Relaxed structures from a DFT study of these cases:
- solid Lu(C13H28N3)(C5H5)2 (C13H28N3 has SMILES CC(C)N=C([N-]C(C)C)N(C(C)C)C(C)C); molecular crystal, hypothetical packing copied from the Y analogue
- gaseous Lu(C13H28N3)(C5H5)2 (C13H28N3 has SMILES CC(C)N=C([N-]C(C)C)N(C(C)C)C(C)C); hypothetical packing copied from the Y analogue

They can include metastable forms, forms that only their symmetry keeps from distorting, and reference structures, such as a clean host or a free molecule. Many lattices were held, and may come from another functional.

The crystal (Lu(C13H28N3)(C5H5)2), relaxed in rev-vdW-DF2 with the lattice free:
{"group": "P2_1/c", "cell": {"a": 8.79, "b": 29.415, "c": 10.371, "beta": 124.06}, "sites": [["C", "4e", 0.0223, 0.6648, 0.8588], ["C", "4e", 0.0372, 0.6328, 0.5284], ["C", "4e", 0.066, 0.092, 0.6315], ["C", "4e", 0.0714, 0.608, 0.2847], ["C", "4e", 0.0864, 0.6218, 0.9337], ["C", "4e", 0.1202, 0.5864, 0.5364], ["C", "4e", 0.1697, 0.1612, 0.7541], ["C", "4e", 0.1816, 0.2399, 0.4636], ["C", "4e", 0.1902, 0.2175, 0.346], ["C", "4e", 0.1942, 0.0566, 0.3248], ["C", "4e", 0.1981, 0.0028, 0.9343], ["C", "4e", 0.225, 0.1164, 0.7472], ["C", "4e", 0.2455, 0.0234, 0.4572], ["C", "4e", 0.2815, 0.577, 0.7039], ["C", "4e", 0.2827, 0.5431, 0.4355], ["C", "4e", 0.2965, 0.7125, 0.4218], ["C", "4e", 0.3158, 0.6651, 0.3704], ["C", "4e", 0.3162, 0.5439, 0.306], ["C", "4e", 0.3343, 0.2253, 0.6105], ["C", "4e", 0.347, 0.189, 0.4204], ["C", "4e", 0.3653, 0.0706, 0.3297], ["C", "4e", 0.4302, 0.669, 0.3011], ["C", "4e", 0.4355, 0.1935, 0.5842], ["H", "4e", 0.0128, 0.5605, 0.5063], ["H", "4e", 0.0193, 0.1323, 0.9001], ["H", "4e", 0.0625, 0.0567, 0.5987], ["H", "4e", 0.074, 0.1421, 0.0914], ["H", "4e", 0.0765, 0.0114, 0.8185], ["H", "4e", 0.078, 0.2355, 0.9444], ["H", "4e", 0.0928, 0.2213, 0.2209], ["H", "4e", 0.1022, 0.0386, 0.214], ["H", "4e", 0.1066, 0.6949, 0.8817], ["H", "4e", 0.1223, 0.0115, 0.4502], ["H", "4e", 0.1434, 0.6595, 0.5743], ["H", "4e", 0.1591, 0.0036, 0.0183], ["H", "4e", 0.1855, 0.5448, 0.1903], ["H", "4e", 0.2215, 0.7113, 0.4784], ["H", "4e", 0.2218, 0.7354, 0.3202], ["H", "4e", 0.2273, 0.6134, 0.0261], ["H", "4e", 0.2357, 0.5816, 0.7826], ["H", "4e", 0.258, 0.1881, 0.8324], ["H", "4e", 0.2993, 0.0302, 0.967], ["H", "4e", 0.3171, 0.5065, 0.952], ["H", "4e", 0.3281, 0.0933, 0.2317], ["H", "4e", 0.336, 0.5423, 0.7204], ["H", "4e", 0.3364, 0.0401, 0.5711], ["H", "4e", 0.3613, 0.6915, 0.1982], ["H", "4e", 0.3643, 0.1029, 0.8198], ["H", "4e", 0.3682, 0.237, 0.7232], ["H", "4e", 0.3878, 0.6427, 0.4739], ["H", "4e", 0.3903, 0.5129, 0.3124], ["H", "4e", 0.3917, 0.1675, 0.3622], ["H", "4e", 0.3945, 0.6012, 0.7385], ["H", "4e", 0.3987, 0.5735, 0.316], ["H", "4e", 0.4189, 0.5451, 0.5479], ["H", "4e", 0.4326, 0.7278, 0.5036], ["H", "4e", 0.4337, 0.1835, 0.1135], ["H", "4e", 0.4342, 0.0405, 0.3216], ["H", "4e", 0.4378, 0.6766, 0.8263], ["H", "4e", 0.4497, 0.6356, 0.2646], ["H", "4e", 0.4643, 0.0885, 0.4393], ["Lu", "4e", 0.1218, 0.1547, 0.4834], ["N", "4e", 0.1, 0.0962, 0.3319], ["N", "4e", 0.1363, 0.6454, 0.2574], ["N", "4e", 0.1796, 0.5839, 0.4288]]}

A free molecule (23 C, 38 H, 1 Lu and 3 N atoms), relaxed in rev-vdW-DF2:
65
pbc="F F F"
H -0.473 2.882 1.048
H 0.782 3.567 2.106
H 0.488 1.811 2.094
H 3.057 1.686 1.735
H 3.164 3.457 1.577
H 3.79 2.416 0.283
H 1.577 -0.897 -1.943
H 0.994 0.328 -3.097
H 2.677 -0.246 -3.184
H 1.678 2.751 -2.879
H 3.042 3.206 -1.823
H 3.323 2.135 -3.209
H -0.943 0.944 -3.152
H -2.215 2.191 -3.165
H -2.593 0.534 -2.622
H -3.501 1.49 -0.423
H -3.136 3.121 -1.048
H -2.509 2.608 0.542
H 1.778 0.049 2.856
H 3.113 -1.134 2.839
H 1.42 -1.694 2.924
H 1.799 -3.162 0.844
H 3.496 -2.611 0.855
H 2.514 -2.444 -0.624
H 1.549 3.502 -0.238
H 3.279 0.813 -1.111
H -0.704 2.514 -1.223
H 2.736 -0.248 0.557
H -0.942 -1.529 -2.746
H -3.55 -1.627 -2.038
H 0.372 -3.416 -1.344
H -3.836 -3.559 -0.185
H -1.413 -4.666 0.256
H -4.482 -1.184 1.626
H -3.172 -3.417 2.396
H -2.897 0.937 2.178
H -0.788 -2.682 3.41
H -0.618 0.013 3.27
N 1.318 1.438 -0.53
N -0.94 0.595 -0.412
N 0.69 -0.712 0.458
C 0.528 2.712 1.462
C 2.983 2.522 1.023
C 1.859 0.009 -2.495
C 2.607 2.386 -2.412
C -1.823 1.321 -2.614
C -2.723 2.271 -0.482
C 2.088 -0.938 2.483
C 2.488 -2.384 0.474
C 1.59 2.578 0.373
C 2.318 1.137 -1.57
C -1.471 1.719 -1.173
C 2.03 -1 0.95
C 0.369 0.443 -0.151
C -1.382 -2.206 -2.019
C -2.752 -2.252 -1.64
C -0.691 -3.195 -1.277
C -2.905 -3.273 -0.669
C -1.629 -3.849 -0.432
C -3.486 -1.223 2.066
C -2.801 -2.397 2.477
C -2.656 -0.107 2.361
C -1.544 -2.01 3.004
C -1.456 -0.592 2.936
Lu -1.465 -1.43 0.467

A free molecule (23 C, 38 H, 1 Lu and 3 N atoms), relaxed in rev-vdW-DF2:
65
pbc="F F F"
H 2.5 -2.112 3.089
H 3.291 -3.191 1.912
H 1.514 -3.074 1.965
H 1.299 -2.402 -0.495
H 3.03 -2.813 -0.501
H 2.485 -1.261 -1.178
H 0.187 2.064 1.592
H 0.147 1.213 3.16
H 1.157 2.671 2.956
H 2.106 -0.071 4.01
H 3.649 -0.105 3.106
H 3.083 1.412 3.829
H -2.02 0.142 2.81
H -2.486 -1.499 3.331
H -3.139 -0.824 1.815
H -2.276 -2.946 0.644
H -1.558 -3.537 2.165
H -0.543 -3.358 0.708
H 2.094 0.04 -2.871
H 2.996 1.578 -2.948
H 1.235 1.558 -3.223
H 1.016 3.352 -1.491
H 2.766 3.314 -1.159
H 1.601 3.11 0.175
H 3.5 -0.911 1.043
H 2.679 1.496 1.433
H -0.181 -1.476 2.356
H 2.65 0.913 -0.574
H -4.528 1.339 -2.302
H -2.512 3.051 -2.842
H -4.387 0.671 0.303
H -1.129 3.449 -0.55
H -2.279 1.973 1.384
H -3.156 0.247 -4.2
H -0.473 0.258 -4.418
H -3.85 -1.711 -2.473
H 0.503 -1.694 -2.82
H -1.579 -2.918 -1.637
N 1.513 -0.296 1.302
N -0.737 -0.658 0.519
N 0.558 0.729 -0.717
C 2.447 -2.498 2.064
C 2.313 -1.989 -0.375
C 0.795 1.76 2.455
C 2.753 0.494 3.319
C -2.244 -0.875 2.456
C -1.374 -2.912 1.277
C 2.05 1.112 -2.63
C 1.797 2.871 -0.879
C 2.492 -1.374 1.016
C 1.984 0.885 2.053
C -1.059 -1.469 1.687
C 1.806 1.356 -1.136
C 0.459 -0.073 0.359
C -3.785 1.695 -1.592
C -2.719 2.59 -1.877
C -3.706 1.338 -0.223
C -1.995 2.803 -0.672
C -2.601 2.029 0.348
C -2.471 -0.418 -3.678
C -1.059 -0.408 -3.787
C -2.835 -1.444 -2.765
C -0.545 -1.439 -2.954
C -1.642 -2.082 -2.329
Lu -1.589 0.324 -1.344

A free molecule (23 C, 38 H, 1 Lu and 3 N atoms), relaxed in rev-vdW-DF2:
65
pbc="F F F"
H -1.223 -2.054 3.85
H -2.767 -2.633 3.177
H -2.333 -0.908 3.067
H -2.589 -0.853 0.525
H -3.23 -2.491 0.788
H -1.968 -2.215 -0.436
H 2.422 -0.427 0.867
H 2.211 -0.251 2.626
H 3.338 -1.475 1.978
H 1.028 -1.963 3.99
H 0.464 -3.495 3.261
H 2.2 -3.161 3.38
H 1.554 2.118 2.309
H 0.336 2.881 3.368
H 0.434 3.338 1.647
H -2.08 2.756 1.417
H -2.104 2.299 3.142
H -2.654 1.141 1.903
H -1.331 -2.255 -2.486
H -0.008 -3.305 -3.057
H 0.021 -1.556 -3.409
H 2.375 -1.571 -2.425
H 2.228 -3.29 -1.973
H 2.648 -2.075 -0.739
H -0.992 -3.253 1.588
H 1.499 -2.815 1.08
H -0.357 0.561 2.723
H 0.219 -2.801 -0.606
H 1.303 4.424 -1.662
H 1.286 3.111 -4.023
H 2.462 2.809 0.173
H 2.41 0.693 -3.646
H 3.135 0.506 -1.052
H -1.134 3.766 -3.487
H -1.263 1.259 -4.481
H -2.235 3.751 -1.029
H -2.472 -0.302 -2.631
H -3.064 1.236 -0.503
N -0.038 -1.381 1.482
N -0.222 0.88 0.666
N 0.262 -0.71 -0.867
C -1.931 -1.932 3.022
C -2.318 -1.919 0.56
C 2.369 -0.98 1.815
C 1.218 -2.7 3.194
C 0.521 2.495 2.354
C -1.914 1.926 2.123
C -0.246 -2.31 -2.649
C 2.037 -2.259 -1.633
C -1.277 -2.181 1.652
C 1.248 -2.022 1.821
C -0.482 1.392 2.004
C 0.539 -2.053 -1.357
C 0 -0.42 0.419
C 1.678 3.417 -1.838
C 1.675 2.73 -3.081
C 2.29 2.569 -0.873
C 2.261 1.455 -2.881
C 2.648 1.359 -1.517
C -1.555 2.899 -2.983
C -1.615 1.579 -3.501
C -2.13 2.89 -1.688
C -2.254 0.758 -2.53
C -2.57 1.566 -1.412
Lu 0.036 1.452 -1.52
